Simulation summary

With transition-state theory on PBE0-D3(BJ) on r²SCAN+rVV10 geometries, we obtain for one NH3 molecule in P-doped silica glass (PSG, atomic P/Si = 1/8, Si32P4O74 supercell) (remark: not checked against measurements; the glass is a bond-switching model; may hold only below about 10^3 Pa; uncertain by an order of magnitude or more; a real film may be far more permeable; in some cells a lower path may be missing) a log10 of the permeation coefficient in mol/(m·s·Pa) (low-pressure limit, 25 °C, median of 5 cells) of -20.0.
Calculations on one H2O molecule in porous methylated silica glass (SiCOH) containing two CH3 groups per three Si (modeled by Si27C18O45H54) with transition-state theory on PBE0-D3(BJ) on r²SCAN+rVV10 geometries (remark: the same calculation in r2SCAN+rVV10 missed its lab check on average over such films; the glass is a bond-switching model; may hold only below about 10^5 Pa; uncertain by an order of magnitude or more; a real film may be far more permeable; in some cells one of the path's saddles is unconfirmed, so the barrier may be too low, or a lower path may be missing) yield a log10 of the permeation coefficient in mol/(m·s·Pa) (low-pressure limit, 25 °C, median of 5 cells) of -11.1.
Calculations on one NO molecule in amorphous SiOCN network in which 11% of the atoms are hydrogen (simulation cell Si40O40N18C10H14) (at one cell's bottleneck, in a ring of 9 Si, 2 C, 4 N and 3 O atoms, centred 1.96 Å from the nearest atom of the undisturbed glass, closest contact N to H 2.33 Å) with transition-state theory on r²SCAN+rVV10 (remark: not checked against measurements; the glass is a bond-switching model; the search can miss sites where the gas takes an electron or reacts; may hold only below about 10^5 Pa; uncertain by an order of magnitude or more; a real film may be far more permeable) yield a log10 of that cell's dilute-gas permeability in mol/(m s Pa) at 25 °C of -28.9.
With transition-state theory on r²SCAN+rVV10, we obtain for one He atom in SiO2 in non-crystalline form (bottleneck geometry for a single cell: centre to nearest atom of the empty glass 2.24 Å, ring composition 9 Si and 9 O, shortest guest–glass separation He···O 2.34 Å) (remark: not checked against measurements; a learned potential made the glass; uncertain by an order of magnitude or more) a log10 of that cell's dilute-gas permeability in mol/(m s Pa) at 25 °C of -16.8, a log10 of that cell's dilute-gas permeability in mol/(m s Pa) at 200 °C of -15.4, a log10 of that cell's dilute-gas permeability in mol/(m s Pa) at 400 °C of -14.7 and a log10 of that cell's dilute-gas permeability in mol/(m s Pa) at 900 °C of -13.9.
Calculations on one Ar atom in Si40O70 model of amorphous SiOₓ with x = 1.75 (bottleneck geometry for a single cell: centre to nearest atom of the empty glass 2.44 Å, ring composition 7 Si and 6 O, shortest guest–glass separation Ar···O 2.71 Å) with transition-state theory on r²SCAN+rVV10 (remark: not checked against measurements; the glass is a bond-switching model; may hold only below about 10^5 Pa; uncertain by an order of magnitude or more; a real film may be far more permeable) yield a log10 of that cell's dilute-gas permeability in mol/(m s Pa) at 25 °C of -25.2.
With transition-state theory on r²SCAN on r²SCAN+rVV10 geometries, we obtain for one Xe atom in amorphous SiO2 with one OH group per six Si atoms (Si36O75H6 model) (remark: not checked against measurements; the glass is a bond-switching model; uncertain by an order of magnitude or more; a real film may be far more permeable) a log10 of the permeation coefficient in mol/(m·s·Pa) (low-pressure limit, 25 °C, median of 5 cells) of -51.9, a log10 of the permeation coefficient in mol/(m·s·Pa) (low-pressure limit, 200 °C, median of 5 cells) of -37.9 and a log10 of the permeation coefficient in mol/(m·s·Pa) (low-pressure limit, 400 °C, median of 5 cells) of -30.8.
With transition-state theory on r²SCAN+rVV10, we obtain for one N2 molecule in amorphous SiBCN with 8% H (modelled as Si28B24N54C8H10) (at one cell's bottleneck, in a ring of 3 Si, 4 B, 1 C and 6 N atoms, centred 1.4 Å from the nearest atom of the undisturbed glass, closest contact N to H 1.91 Å) (remark: not checked against measurements; the glass is a bond-switching model; for the intact gas, which may also react with the glass; uncertain by an order of magnitude or more; a real film may be far more permeable) a log10 of that cell's dilute-gas permeability in mol/(m s Pa) at 25 °C of -49.7, a log10 of that cell's dilute-gas permeability in mol/(m s Pa) at 200 °C of -37.0 and a log10 of that cell's dilute-gas permeability in mol/(m s Pa) at 400 °C of -30.6.
Calculations on one HCl molecule in a-C:H (36 at.% H, C96H54) (at the bottleneck of one cell, ring of 17 C atoms, centered 1.51 Å from the nearest atom of the unperturbed glass, shortest H–C distance 1.92 Å) with transition-state theory on r²SCAN+rVV10 (remark: not checked against measurements; the glass is a bond-switching model; for the intact gas, which may also react with the glass; uncertain by an order of magnitude or more; a real film may be far more permeable) yield a log10 of that cell's dilute-gas permeability in mol/(m s Pa) at 200 °C of -42.5 and a log10 of that cell's dilute-gas permeability in mol/(m s Pa) at 400 °C of -34.5.
Calculations on one H2O molecule in TiO2 in non-crystalline form (single-cell bottleneck, center-to-nearest-atom distance 1.59 Å in the pristine glass, closest approach 1.38 Å between H and O) with transition-state theory on r²SCAN+rVV10 (remark: not checked against measurements; a learned potential made the glass; bonds of the glass change; for the intact gas, which may also react with the glass; the gas reacts beyond the saddle; a lower path may be missing; uncertain by an order of magnitude or more; a real film may be far more permeable) yield a log10 of that cell's dilute-gas permeability in mol/(m s Pa) at 200 °C of -39.4 and a log10 of that cell's dilute-gas permeability in mol/(m s Pa) at 400 °C of -32.6.
Calculations on one Cl2 molecule in a-SiOC (9 at.% C, H-free, Si42C10O64 supercell) (closest guest–host pair Cl···O at 2.93 Å, in one cell's bottleneck, bounded by a ring of 12 Si, 2 C and 10 O and centred 2.88 Å from the nearest atom of the glass without the guest) with transition-state theory on r²SCAN+rVV10 (remark: not checked against measurements; the glass is a bond-switching model; may hold only below about 10^2 Pa; for the intact gas, which may also react with the glass; the top is approximate, as no saddle converged; uncertain by an order of magnitude or more; a real film may be far more permeable) yield a log10 of that cell's dilute-gas permeability in mol/(m s Pa) at 25 °C of -13.1.
With transition-state theory on r²SCAN+rVV10, we obtain for one HCl molecule in borophosphosilicate glass with a 3:2:14 molar ratio of boron to phosphorus to silicon (model composition Si28B6P4O75) (single-cell bottleneck, center-to-nearest-atom distance 1.49 Å in the pristine glass, closest approach 1.97 Å between H and O) (remark: not checked against measurements; the glass is a bond-switching model; may hold only below about 10^4 Pa; for the intact gas, which may also react with the glass; the gas reacts beyond the saddle; uncertain by an order of magnitude or more; a real film may be far more permeable) a log10 of that cell's dilute-gas permeability in mol/(m s Pa) at 25 °C of -45.9.
Calculations on one He atom in HfSiO4 in non-crystalline form (closest guest–host pair He···O at 2.39 Å, in one cell's bottleneck, bounded by a ring of 2 Hf, 3 Si and 5 O and centred 2.28 Å from the nearest atom of the glass without the guest) with transition-state theory on r²SCAN+rVV10 (remark: not checked against measurements; a learned potential made the glass; uncertain by an order of magnitude or more; a real film may be far more permeable) yield a log10 of that cell's dilute-gas permeability in mol/(m s Pa) at 25 °C of -17.5, a log10 of that cell's dilute-gas permeability in mol/(m s Pa) at 200 °C of -15.9, a log10 of that cell's dilute-gas permeability in mol/(m s Pa) at 400 °C of -15.1 and a log10 of that cell's dilute-gas permeability in mol/(m s Pa) at 900 °C of -14.2.
With transition-state theory on r²SCAN+rVV10, we obtain for one Cl2 molecule in methyl-terminated OSG (SiCOH) with Me/Si ≈ 0.33 (Si30C10O55H30 cell) (single-cell bottleneck, center-to-nearest-atom distance 1.67 Å in the pristine glass, closest approach 2.56 Å between Cl and H) (remark: not checked against measurements; the glass is a bond-switching model; the top is approximate, as no saddle converged; uncertain by an order of magnitude or more; a real film may be far more permeable) a log10 of that cell's dilute-gas permeability in mol/(m s Pa) at 200 °C of -14.6 and a log10 of that cell's dilute-gas permeability in mol/(m s Pa) at 400 °C of -14.7.
Calculations on one H2O molecule in Si4O5N2 in non-crystalline form (closest guest–host pair H···O at 1.88 Å, in one cell's bottleneck, bounded by a ring of 6 Si, 1 N and 5 O and centred 1.91 Å from the nearest atom of the glass without the guest) with transition-state theory on r²SCAN+rVV10 (remark: not checked against measurements; a learned potential made the glass; may hold only below about 10^2 Pa; for the intact gas, which may also react with the glass; uncertain by an order of magnitude or more; a real film may be far more permeable) yield a log10 of that cell's dilute-gas permeability in mol/(m s Pa) at 25 °C of -28.3.
With transition-state theory on r²SCAN+rVV10, we obtain for one H2 molecule in amorphous silicon oxyfluoride (SiOF) whose F atomic fraction is 7% (represented by Si36F8O68) (bottleneck geometry for a single cell: centre to nearest atom of the empty glass 2.19 Å, ring composition 11 Si and 11 O, shortest guest–glass separation H···O 2.29 Å) (remark: not checked against measurements; the glass is a bond-switching model; uncertain by an order of magnitude or more; a real film may be far more permeable) a log10 of that cell's dilute-gas permeability in mol/(m s Pa) at 25 °C of -17.3, a log10 of that cell's dilute-gas permeability in mol/(m s Pa) at 200 °C of -15.6, a log10 of that cell's dilute-gas permeability in mol/(m s Pa) at 400 °C of -14.6 and a log10 of that cell's dilute-gas permeability in mol/(m s Pa) at 900 °C of -13.6.
Calculations on one H2O molecule in organosilicate glass (SiCOH) with CH2 as a quarter of its bridges (modelled as Si32C16O48H32) with transition-state theory on rev-vdW-DF2 on r²SCAN+rVV10 geometries (remark: not checked against measurements; the glass is a bond-switching model; may hold only below about 10^4 Pa; uncertain by an order of magnitude or more; a real film may be far more permeable) yield a log10 of the permeation coefficient in mol/(m·s·Pa) (low-pressure limit, 25 °C, median of 5 cells) of -19.1.
With transition-state theory on r²SCAN on r²SCAN+rVV10 geometries, we obtain for one HCl molecule in a-SiC:H (42 at.% H, Si40C44H60) (remark: not checked against measurements; the glass is a bond-switching model; for the intact gas, which may also react with the glass; uncertain by an order of magnitude or more; a real film may be far more permeable; in some cells a lower path may be missing, or the gas reacts beyond the saddle) a log10 of the permeation coefficient in mol/(m·s·Pa) (low-pressure limit, 25 °C, median of 5 cells) of -57.8, a log10 of the permeation coefficient in mol/(m·s·Pa) (low-pressure limit, 200 °C, median of 5 cells) of -42.2 and a log10 of the permeation coefficient in mol/(m·s·Pa) (low-pressure limit, 400 °C, median of 5 cells) of -34.3.
With transition-state theory on r²SCAN+rVV10, we obtain for one Ar atom in amorphous Si44N62H26 (a model of SiN:H at 20 at.% H concentration) (passing through the bottleneck of one cell (ring of 9 Si and 9 N), centred 1.69 Å from the nearest atom of the undeformed glass, tightest contact Ar to H at 2.23 Å) (remark: not checked against measurements; the glass is a bond-switching model; uncertain by an order of magnitude or more; a real film may be far more permeable) a log10 of that cell's dilute-gas permeability in mol/(m s Pa) at 25 °C of -41.4, a log10 of that cell's dilute-gas permeability in mol/(m s Pa) at 200 °C of -31.3 and a log10 of that cell's dilute-gas permeability in mol/(m s Pa) at 400 °C of -26.2.
With transition-state theory on r²SCAN+rVV10, we obtain for one NO molecule in hydrogenated amorphous silicon carbonitride (a-SiCN:H, 39 at.% H, Si36N22C28H54 cell) (one cell's bottleneck, ring composition 12 Si, 5 C, 7 N, center 1.37 Å from the nearest unperturbed host atom, shortest guest–host distance 2.02 Å (O–H)) (remark: not checked against measurements; the glass is a bond-switching model; the search can miss sites where the gas takes an electron or reacts; the top is approximate, as no saddle converged; uncertain by an order of magnitude or more; a real film may be far more permeable) a log10 of that cell's dilute-gas permeability in mol/(m s Pa) at 25 °C of -33.8, a log10 of that cell's dilute-gas permeability in mol/(m s Pa) at 200 °C of -27.1 and a log10 of that cell's dilute-gas permeability in mol/(m s Pa) at 400 °C of -23.7.
Calculations on one H2O molecule in Si2N2O in non-crystalline form with transition-state theory on r²SCAN+rVV10 (remark: not checked against measurements; a learned potential made the glass; may hold only below about 10^2 Pa; for the intact gas, which may also react with the glass; uncertain by an order of magnitude or more; a real film may be far more permeable; in some cells the gas reacts beyond the saddle) yield a log10 of the permeation coefficient in mol/(m·s·Pa) (low-pressure limit, 25 °C, median of 5 cells) of -63.4.